[DFT-PBEsol] wurtzite AlN [P6_3mc], interstitial ruthenium diffusion, path: the lowest for long-range travel within one plane, charge +2 (remark: a rival form or path lies close; not checked against measurements): lowest principal value of the elastic dipole difference, saddle point minus orientation-averaged ground state (positive = expansive) = -2.5 eV, second-largest eigenvalue of the migration dipole tensor P_sad − ⟨P_gs⟩, ground state averaged over its orientations, positive sign for dilation = 7.0 eV, max. principal value of the migration dipole tensor, transition state minus orientational average of the ground state (> 0 for expansion) = 17.9 eV
[DFT-PBEsol] zinc-blende InP, interstitial tin diffusion, path: the lowest for long-range travel, charge +2 (remark: a rival form or path lies close; the same calculation in r2SCAN missed its lab check): lowest principal value of the elastic dipole difference, saddle point minus orientation-averaged ground state (positive = expansive) = -6.2 eV, second-largest eigenvalue of the migration dipole tensor P_sad − ⟨P_gs⟩, ground state averaged over its orientations, positive sign for dilation = -4.6 eV, max. principal value of the migration dipole tensor, transition state minus orientational average of the ground state (> 0 for expansion) = 7.5 eV
[DFT (r2SCAN)] CuAu-I ordered InGaAs2, interstitial titanium diffusion, an ordered alloy, path: the lowest for long-range travel within one plane, charge +2 (remark: a rival form or path lies close; not checked against measurements): lowest principal value of the elastic dipole difference, saddle point minus orientation-averaged ground state (positive = expansive) = 3.8 eV, second-largest eigenvalue of the migration dipole tensor P_sad − ⟨P_gs⟩, ground state averaged over its orientations, positive sign for dilation = 4.1 eV, max. principal value of the migration dipole tensor, transition state minus orientational average of the ground state (> 0 for expansion) = 6.8 eV
[DFT-PBEsol] Rh [Fm-3m], rhodium-vacancy-assisted migration of rhodium-site silicon, path: the lowest for long-range travel (remark: this method missed its lab check): lowest principal value of the elastic dipole difference, saddle point minus orientation-averaged ground state (positive = expansive) = -0.5 eV, second-largest eigenvalue of the migration dipole tensor P_sad − ⟨P_gs⟩, ground state averaged over its orientations, positive sign for dilation = 2.5 eV, max. principal value of the migration dipole tensor, transition state minus orientational average of the ground state (> 0 for expansion) = 11.1 eV
[DFT-PBEsol] HfZrO4 [Pc], interstitial silver diffusion, an ordered alloy, path: the lowest for long-range travel along one line, charge +2 (remark: a rival form or path lies close; the supercell may bias an open shell's anisotropy; not checked against measurements): lowest principal value of the elastic dipole difference, saddle point minus orientation-averaged ground state (positive = expansive) = -5.4 eV, second-largest eigenvalue of the migration dipole tensor P_sad − ⟨P_gs⟩, ground state averaged over its orientations, positive sign for dilation = 2.6 eV, max. principal value of the migration dipole tensor, transition state minus orientational average of the ground state (> 0 for expansion) = 15.0 eV
[DFT (r2SCAN)] baddeleyite-type HfO2, interstitial sodium diffusion, path: the lowest for long-range travel within one plane, charge +1 (remark: a rival form or path lies close; not checked against measurements): lowest principal value of the elastic dipole difference, saddle point minus orientation-averaged ground state (positive = expansive) = -4.9 eV, second-largest eigenvalue of the migration dipole tensor P_sad − ⟨P_gs⟩, ground state averaged over its orientations, positive sign for dilation = 8.4 eV, max. principal value of the migration dipole tensor, transition state minus orientational average of the ground state (> 0 for expansion) = 13.4 eV
[RPBE] orthorhombic NiSi [Pnma], nickel-vacancy-assisted migration of nickel-site zirconium, path: the lowest for long-range travel along one line (remark: a rival form or path lies close; not checked against measurements): lowest principal value of the elastic dipole difference, saddle point minus orientation-averaged ground state (positive = expansive) = -1.6 eV, second-largest eigenvalue of the migration dipole tensor P_sad − ⟨P_gs⟩, ground state averaged over its orientations, positive sign for dilation = 3.7 eV, max. principal value of the migration dipole tensor, transition state minus orientational average of the ground state (> 0 for expansion) = 19.2 eV
[hybrid DFT (HSE06)] monoclinic ZrO2 [P2_1/c], interstitial titanium diffusion, path: the lowest for long-range travel along one line, charge +2 (remark: a change of spin could lower the barrier; not checked against measurements): lowest principal value of the elastic dipole difference, saddle point minus orientation-averaged ground state (positive = expansive) = -3.0 eV, second-largest eigenvalue of the migration dipole tensor P_sad − ⟨P_gs⟩, ground state averaged over its orientations, positive sign for dilation = 13.8 eV, max. principal value of the migration dipole tensor, transition state minus orientational average of the ground state (> 0 for expansion) = 25.7 eV
[DFT-PBEsol] zinc-blende GaAs, interstitial silicon diffusion, path: the lowest for long-range travel, charge +2 (remark: the same calculation in r2SCAN missed its lab check): lowest principal value of the elastic dipole difference, saddle point minus orientation-averaged ground state (positive = expansive) = -6.6 eV, second-largest eigenvalue of the migration dipole tensor P_sad − ⟨P_gs⟩, ground state averaged over its orientations, positive sign for dilation = -1.1 eV, max. principal value of the migration dipole tensor, transition state minus orientational average of the ground state (> 0 for expansion) = 13.1 eV
[hybrid DFT (HSE06)] wurtzite ZnO, interstitial indium diffusion, path: the lowest for long-range travel within one plane, charge +3 (remark: depends on the cell's size; not checked against measurements): lowest principal value of the elastic dipole difference, saddle point minus orientation-averaged ground state (positive = expansive) = -2.1 eV, second-largest eigenvalue of the migration dipole tensor P_sad − ⟨P_gs⟩, ground state averaged over its orientations, positive sign for dilation = 0.9 eV, max. principal value of the migration dipole tensor, transition state minus orientational average of the ground state (> 0 for expansion) = 3.7 eV
[hybrid DFT (HSE06)] 4H-SiC [P63mc], Mn migration by the interstitial mechanism, path: the lowest for long-range travel within one plane, charge +2 (remark: the supercell may bias an open shell's anisotropy; not checked against measurements): lowest principal value of the elastic dipole difference, saddle point minus orientation-averaged ground state (positive = expansive) = -5.9 eV, second-largest eigenvalue of the migration dipole tensor P_sad − ⟨P_gs⟩, ground state averaged over its orientations, positive sign for dilation = -0.8 eV, max. principal value of the migration dipole tensor, transition state minus orientational average of the ground state (> 0 for expansion) = 14.7 eV
[DFT-PBEsol] zinc-blende SiGe, interstitial hydrogen diffusion, an ordered alloy, path: the lowest for long-range travel, charge +1 (remark: not checked against measurements): lowest principal value of the elastic dipole difference, saddle point minus orientation-averaged ground state (positive = expansive) = -3.8 eV, second-largest eigenvalue of the migration dipole tensor P_sad − ⟨P_gs⟩, ground state averaged over its orientations, positive sign for dilation = -3.5 eV, max. principal value of the migration dipole tensor, transition state minus orientational average of the ground state (> 0 for expansion) = -1.6 eV
[DFT-PBEsol] alpha-Al2O3, interstitial bromine diffusion, path: the lowest for long-range travel, charge -1 (remark: not checked against measurements): lowest principal value of the elastic dipole difference, saddle point minus orientation-averaged ground state (positive = expansive) = -7.5 eV, second-largest eigenvalue of the migration dipole tensor P_sad − ⟨P_gs⟩, ground state averaged over its orientations, positive sign for dilation = -3.7 eV, max. principal value of the migration dipole tensor, transition state minus orientational average of the ground state (> 0 for expansion) = 3.3 eV
[RPBE] rock-salt TiN [Fm-3m], nitrogen-vacancy-assisted migration of nitrogen-site fluorine, path: the lowest for long-range travel (remark: a rival form or path lies close; not checked against measurements): lowest principal value of the elastic dipole difference, saddle point minus orientation-averaged ground state (positive = expansive) = 3.1 eV, second-largest eigenvalue of the migration dipole tensor P_sad − ⟨P_gs⟩, ground state averaged over its orientations, positive sign for dilation = 7.9 eV, max. principal value of the migration dipole tensor, transition state minus orientational average of the ground state (> 0 for expansion) = 16.3 eV
[hybrid DFT (HSE06)] rhombohedral perovskite LaAlO3, interstitial boron diffusion, path: the lowest for long-range travel within one plane, charge +3 (remark: rough, as the host's stress is far from linear; a rival form or path lies close; depends on the cell's size; not checked against measurements): lowest principal value of the elastic dipole difference, saddle point minus orientation-averaged ground state (positive = expansive) = -14.0 eV, second-largest eigenvalue of the migration dipole tensor P_sad − ⟨P_gs⟩, ground state averaged over its orientations, positive sign for dilation = 4.1 eV, max. principal value of the migration dipole tensor, transition state minus orientational average of the ground state (> 0 for expansion) = 25.6 eV
[DFT (r2SCAN)] Nb [Im-3m], Cu migration by the vacancy mechanism, path: the lowest for long-range travel, on Nb's site, paired with a vacancy of Nb (remark: an unconfirmed saddle; the same calculation in PBEsol missed its lab check): lowest principal value of the elastic dipole difference, saddle point minus orientation-averaged ground state (positive = expansive) = -2.7 eV, second-largest eigenvalue of the migration dipole tensor P_sad − ⟨P_gs⟩, ground state averaged over its orientations, positive sign for dilation = 4.8 eV, max. principal value of the migration dipole tensor, transition state minus orientational average of the ground state (> 0 for expansion) = 4.8 eV
[hybrid DFT (HSE06)] zinc-blende AlAs [F-43m], Li migration by the interstitial mechanism, path: the lowest for long-range travel, charge +1 (remark: not checked against measurements): lowest principal value of the elastic dipole difference, saddle point minus orientation-averaged ground state (positive = expansive) = -0.8 eV, second-largest eigenvalue of the migration dipole tensor P_sad − ⟨P_gs⟩, ground state averaged over its orientations, positive sign for dilation = 1.9 eV, max. principal value of the migration dipole tensor, transition state minus orientational average of the ground state (> 0 for expansion) = 1.9 eV
[DFT-PBEsol] cubic ZnS, interstitial copper diffusion, path: the lowest for long-range travel, charge +1 (remark: not checked against measurements): lowest principal value of the elastic dipole difference, saddle point minus orientation-averaged ground state (positive = expansive) = -1.4 eV, second-largest eigenvalue of the migration dipole tensor P_sad − ⟨P_gs⟩, ground state averaged over its orientations, positive sign for dilation = -0.7 eV, max. principal value of the migration dipole tensor, transition state minus orientational average of the ground state (> 0 for expansion) = -0.2 eV
[DFT (r2SCAN)] cubic BAs [F-43m], F migration by the interstitial mechanism, path: the lowest for long-range travel, charge -1 (remark: a rival form or path lies close; not checked against measurements): lowest principal value of the elastic dipole difference, saddle point minus orientation-averaged ground state (positive = expansive) = -11.0 eV, second-largest eigenvalue of the migration dipole tensor P_sad − ⟨P_gs⟩, ground state averaged over its orientations, positive sign for dilation = 0.0 eV, max. principal value of the migration dipole tensor, transition state minus orientational average of the ground state (> 0 for expansion) = 20.2 eV
[hybrid DFT (HSE06)] BN [F-43m], boron-vacancy-assisted migration of boron-site silicon, path: the lowest for long-range travel, charge -2 (remark: not checked against measurements): lowest principal value of the elastic dipole difference, saddle point minus orientation-averaged ground state (positive = expansive) = -4.8 eV, second-largest eigenvalue of the migration dipole tensor P_sad − ⟨P_gs⟩, ground state averaged over its orientations, positive sign for dilation = -3.9 eV, max. principal value of the migration dipole tensor, transition state minus orientational average of the ground state (> 0 for expansion) = 14.3 eV
[DFT-PBEsol] cubic In2O3, interstitial aluminum diffusion, path: the lowest for long-range travel, charge +3 (remark: not checked against measurements): lowest principal value of the elastic dipole difference, saddle point minus orientation-averaged ground state (positive = expansive) = -11.7 eV, second-largest eigenvalue of the migration dipole tensor P_sad − ⟨P_gs⟩, ground state averaged over its orientations, positive sign for dilation = 0.1 eV, max. principal value of the migration dipole tensor, transition state minus orientational average of the ground state (> 0 for expansion) = 1.1 eV
[DFT (r2SCAN)] B1 ZrN, interstitial helium diffusion, path: the lowest for long-range travel (remark: not checked against measurements): lowest principal value of the elastic dipole difference, saddle point minus orientation-averaged ground state (positive = expansive) = -6.3 eV, second-largest eigenvalue of the migration dipole tensor P_sad − ⟨P_gs⟩, ground state averaged over its orientations, positive sign for dilation = 8.5 eV, max. principal value of the migration dipole tensor, transition state minus orientational average of the ground state (> 0 for expansion) = 10.7 eV
[RPBE] α-Ti [P63/mmc], In migration by the vacancy mechanism, path: the lowest for long-range travel within one plane, on Ti's site, paired with a vacancy of Ti (remark: a rival form or path lies close; the same calculation in PBEsol missed its lab check): lowest principal value of the elastic dipole difference, saddle point minus orientation-averaged ground state (positive = expansive) = -5.6 eV, second-largest eigenvalue of the migration dipole tensor P_sad − ⟨P_gs⟩, ground state averaged over its orientations, positive sign for dilation = -1.2 eV, max. principal value of the migration dipole tensor, transition state minus orientational average of the ground state (> 0 for expansion) = 3.4 eV
[DFT (r2SCAN)] beta-Ga2O3, interstitial arsenic diffusion, path: the lowest for long-range travel along one line, charge +3 (remark: a rival form or path lies close; not checked against measurements): lowest principal value of the elastic dipole difference, saddle point minus orientation-averaged ground state (positive = expansive) = -16.5 eV, second-largest eigenvalue of the migration dipole tensor P_sad − ⟨P_gs⟩, ground state averaged over its orientations, positive sign for dilation = -13.9 eV, max. principal value of the migration dipole tensor, transition state minus orientational average of the ground state (> 0 for expansion) = 11.5 eV
[hybrid DFT (HSE06)] β-Si3N4, interstitial magnesium diffusion, path: the lowest for long-range travel along one line, charge +2 (remark: not checked against measurements): lowest principal value of the elastic dipole difference, saddle point minus orientation-averaged ground state (positive = expansive) = -0.6 eV, second-largest eigenvalue of the migration dipole tensor P_sad − ⟨P_gs⟩, ground state averaged over its orientations, positive sign for dilation = 0.5 eV, max. principal value of the migration dipole tensor, transition state minus orientational average of the ground state (> 0 for expansion) = 0.5 eV
[hybrid DFT (HSE06)] InGaZnO4 [P2/m], Ge migration by the interstitial mechanism, with its cations ordered, path: the lowest for long-range travel along one line, charge +2 (remark: a rival form or path lies close; not checked against measurements): lowest principal value of the elastic dipole difference, saddle point minus orientation-averaged ground state (positive = expansive) = -0.1 eV, second-largest eigenvalue of the migration dipole tensor P_sad − ⟨P_gs⟩, ground state averaged over its orientations, positive sign for dilation = 2.9 eV, max. principal value of the migration dipole tensor, transition state minus orientational average of the ground state (> 0 for expansion) = 9.0 eV
[DFT (r2SCAN)] Au [Fm-3m], gold-vacancy-assisted migration of gold-site titanium, path: the lowest for long-range travel (remark: the same calculation in PBEsol missed its lab check): lowest principal value of the elastic dipole difference, saddle point minus orientation-averaged ground state (positive = expansive) = 1.6 eV, second-largest eigenvalue of the migration dipole tensor P_sad − ⟨P_gs⟩, ground state averaged over its orientations, positive sign for dilation = 2.2 eV, max. principal value of the migration dipole tensor, transition state minus orientational average of the ground state (> 0 for expansion) = 7.7 eV
[DFT (r2SCAN)] α-CaF2, calcium-vacancy-assisted migration of calcium-site copper, path: the lowest for long-range travel, charge -2 (remark: a rival form or path lies close; the supercell may bias an open shell's anisotropy; not checked against measurements): lowest principal value of the elastic dipole difference, saddle point minus orientation-averaged ground state (positive = expansive) = -1.8 eV, second-largest eigenvalue of the migration dipole tensor P_sad − ⟨P_gs⟩, ground state averaged over its orientations, positive sign for dilation = 5.3 eV, max. principal value of the migration dipole tensor, transition state minus orientational average of the ground state (> 0 for expansion) = 13.7 eV
[DFT-PBEsol] rutile SnO2 [P42/mnm], B migration by the interstitial mechanism, path: the lowest for long-range travel along one line, charge +3 (remark: not checked against measurements): lowest principal value of the elastic dipole difference, saddle point minus orientation-averaged ground state (positive = expansive) = -3.0 eV, second-largest eigenvalue of the migration dipole tensor P_sad − ⟨P_gs⟩, ground state averaged over its orientations, positive sign for dilation = -2.6 eV, max. principal value of the migration dipole tensor, transition state minus orientational average of the ground state (> 0 for expansion) = 7.0 eV
[DFT (r2SCAN)] C [Fd-3m], interstitial helium diffusion, path: the lowest for long-range travel, charge 0 (remark: this method missed its lab check): lowest principal value of the elastic dipole difference, saddle point minus orientation-averaged ground state (positive = expansive) = -13.4 eV, second-largest eigenvalue of the migration dipole tensor P_sad − ⟨P_gs⟩, ground state averaged over its orientations, positive sign for dilation = 11.2 eV, max. principal value of the migration dipole tensor, transition state minus orientational average of the ground state (> 0 for expansion) = 11.2 eV
[DFT (r2SCAN)] hexagonal close-packed Ru, ruthenium-vacancy-assisted migration of ruthenium-site germanium, path: the lowest for long-range travel (remark: a rival form or path lies close; the same calculation in PBEsol missed its lab check): lowest principal value of the elastic dipole difference, saddle point minus orientation-averaged ground state (positive = expansive) = -0.9 eV, second-largest eigenvalue of the migration dipole tensor P_sad − ⟨P_gs⟩, ground state averaged over its orientations, positive sign for dilation = 2.7 eV, max. principal value of the migration dipole tensor, transition state minus orientational average of the ground state (> 0 for expansion) = 12.0 eV